{"compound": "O3 adsorbed on Ru(10-15) precovered with 2.2 tmm per nm²", "system": "1.35 nm² cell, tmm: trimethylenemethane", "method": "rev-vdW-DF2", "remark": "an adsorbed state may be short-lived; it may split as it lands; the layer has a lower arrangement that the search missed; the search may have missed a lower arrangement of the layer", "nearest surface Ru distance from adsorbate O [Å]": 1.91, "O–O bond distance in the adsorbate [Å]": 1.43}